Calculated properties

Calculations on an O atom (bonded to 4 Zn; 3.83 Å from the defect) at interstitial H (charge +1; as a hydroxyl; nearest metals Zn at 2.4 Å, Ga at 2.4 Å, Zn at 2.5 Å, Zn at 2.7 Å and Ga at 2.9 Å) in amorphous Ga-Zn oxide (Ga:Zn = 1:2) with r²SCAN (remark: such values missed their lab check; a learned potential made the glass) yield a quadrupole coupling C_Q of ¹⁷O of 4.24 MHz and a field-gradient asymmetry η of 0.61.

With HSE06 on r2SCAN geometries, we obtain for an O atom (bonded to 3 In and 1 Ga at 1.95 to 2.45 Å) in amorphous indium gallium oxide with an atomic In:Ga ratio of 3:1 (non-defective cell, melt-quench realization 7) (remark: such values missed their lab check; a learned potential made the glass) a quadrupole coupling C_Q of ¹⁷O of -2.00 MHz.

Calculations on an O atom (bonded to 2 Ga and 2 Zn; to 2 Ga and 1 Zn without the defect; 2.90 Å from the defect) at interstitial H (charge +1; as a hydroxyl; nearest metals Zn at 2.5 Å, Ga at 2.5 Å, Zn at 2.5 Å, Zn at 2.6 Å and Ga at 2.8 Å) in amorphous gallium zinc oxide with an atomic Ga:Zn ratio of 1:1 with r²SCAN (remark: such values missed their lab check; a learned potential made the glass; includes a lasting rearrangement of the glass) yield a quadrupole coupling C_Q of ¹⁷O of -2.63 MHz and a field-gradient asymmetry η of 0.62.

Calculations on an O atom (bonded to 2 In and 1 Ga; 3.50 Å from the defect) at interstitial H (charge -1; as a hydroxyl; nearest metals Ga at 2.4 Å, Ga at 2.4 Å, In at 3.0 Å, In at 3.0 Å and Zn at 3.3 Å) in a-In–Ga–Zn–O with cation ratio In:Ga:Zn = 3:1:1 with HSE06 on r2SCAN geometries (remark: such values missed their lab check; a learned potential made the glass; metals trap two of the electrons, and in HSE06 such forms are almost never as stable as charge +1; includes a lasting rearrangement of the glass) yield a quadrupole coupling C_Q of ¹⁷O of 5.74 MHz.

Calculations on an O atom (bonded to 2 In and 1 Ga at 1.88 to 2.18 Å) in a-In–Ga–Zn–O with cation ratio In:Ga:Zn = 2:3:1 (non-defective cell, melt-quench realization 3) with r²SCAN (remark: such values missed their lab check; a learned potential made the glass) yield a quadrupole coupling C_Q of ¹⁷O of 3.58 MHz and a field-gradient asymmetry η of 0.71.

With r²SCAN, we obtain for an O atom (bonded to 2 Ga and 1 Zn at 1.83 to 1.94 Å) in amorphous Ga-Zn oxide (Ga:Zn = 5:1) (defect-free, quenched sample 4) (remark: such values missed their lab check; a learned potential made the glass) a quadrupole coupling C_Q of ¹⁷O of 4.80 MHz and a field-gradient asymmetry η of 0.60.

With r²SCAN, we obtain for an O atom (bonded to 2 Ga and 2 Zn; 3.72 Å from the defect) at an O vacancy holding two H (charge +2; as one H on metal and a hydroxyl; the missing O was bonded to 2 Ga and 1 Zn; nearest metals Zn at 1.7 Å, Ga at 1.8 Å, Ga at 3.1 Å, Ga at 3.3 Å and Ga at 3.3 Å) in amorphous Ga-Zn oxide (Ga:Zn = 2:1) (remark: such values missed their lab check; a learned potential made the glass; includes a lasting rearrangement of the glass) a quadrupole coupling C_Q of ¹⁷O of 3.37 MHz and a field-gradient asymmetry η of 0.75.

Calculations on an O atom (bonded to 4 In; 3.79 Å from the defect) at interstitial H (charge -1; as a hydroxyl; nearest metals In at 2.6 Å, In at 2.6 Å, In at 2.7 Å, Ga at 3.1 Å and In at 3.1 Å) in a-In–Ga–Zn–O with cation ratio In:Ga:Zn = 4:1:1 with r²SCAN (remark: such values missed their lab check; a learned potential made the glass; metals trap two of the electrons, and in HSE06 such forms are almost never as stable as charge +1; includes a lasting rearrangement of the glass) yield a quadrupole coupling C_Q of ¹⁷O of 1.18 MHz and a field-gradient asymmetry η of 0.33.

Calculations on an O atom (bonded to 2 Ga and 1 Zn; 3.46 Å from the defect) at interstitial H (charge +1; as a hydroxyl; nearest metals Ga at 2.3 Å, Ga at 2.6 Å, In at 2.7 Å, Zn at 3.0 Å and Ga at 3.2 Å) in amorphous In-Ga-Zn oxide (In:Ga:Zn = 1:4:1) with HSE06 on r2SCAN geometries (remark: such values missed their lab check; a learned potential made the glass) yield a quadrupole coupling C_Q of ¹⁷O of -4.80 MHz.

Calculations on an O atom (bonded to 2 In and 2 Zn; 3.27 Å from the defect) at an O vacancy (charge +2; the missing O was bonded to 1 In and 3 Zn; nearest metals Zn at 2.2 Å, In at 2.2 Å, Zn at 2.3 Å, Zn at 2.3 Å and In at 2.8 Å) in amorphous In-Ga-Zn oxide (In:Ga:Zn = 5:1:3) with LAK on r2SCAN geometries (remark: such values missed their lab check; a learned potential made the glass) yield a quadrupole coupling C_Q of ¹⁷O of -2.30 MHz.

Calculations on an O atom (bonded to 2 In and 2 Ga at 1.97 to 2.21 Å) in amorphous indium gallium oxide with an atomic In:Ga ratio of 1:1 (non-defective cell, melt-quench realization 6) with HSE06 on r2SCAN geometries (remark: such values missed their lab check; a learned potential made the glass) yield a quadrupole coupling C_Q of ¹⁷O of 1.97 MHz.

Calculations on an O atom (neighbours Ga at 1.83 Å (which has 4 O), Ga at 1.95 Å (5 O), In at 2.07 Å (4 O); 2.74 Å from the defect) at an O vacancy (charge +2; the missing O was bonded to 1 In and 2 Ga; nearest metals Ga at 2.2 Å, Ga at 2.4 Å, Ga at 2.8 Å, Ga at 2.8 Å and In at 2.9 Å) in amorphous In-Ga oxide (In:Ga = 1:5) with HSE06 on r2SCAN geometries (remark: such values missed their lab check; a learned potential made the glass) yield a quadrupole coupling C_Q of ¹⁷O of 6.17 MHz and a field-gradient asymmetry η of 0.47.